Calculated properties

Calculations on Fe<sub>2</sub>RuSr<sub>3</sub>O<sub>9</sub> (space group P-3m1) ((11-20) biaxial strain, ε<sub>∥</sub> = +1%, ε<sub>⊥</sub> = 0) with r2SCAN yield a density of states within about 0.4 eV of the Fermi energy of 0.183 states/eV per atom, a spin polarization P close to the Fermi level of 18.00 %, a max. atomic spin moment m<sub>s</sub> of 3.673 μB, an E<sub>strained</sub> − E<sub>unstrained</sub> of 2.002 meV atom⁻¹ and an average in-plane normal stress (+ tensile, − compressive) of 3.315 GPa.
With PBEsol, we obtain for Cu<sub>3</sub>FeC<sub>6</sub>N<sub>6</sub> (space group P-31m) (-0.5% (11-20) biaxial strain) a density of states within about 0.4 eV of the Fermi energy of 0.488 states/eV per atom, a spin polarization P close to the Fermi level of -33.96 % and a max. atomic spin moment m<sub>s</sub> of 0.510 μB.
With AM05, we obtain for Au<sub>3</sub>LaO<sub>4</sub> (space group Pm-3n) a density of states within about 0.4 eV of the Fermi energy of 0.308 states/eV per atom.
With r2SCAN, we obtain for TaZrMg<sub>2</sub>N<sub>4</sub> (space group P2/m) a density of states within about 0.4 eV of the Fermi energy of 0.200 states/eV per atom.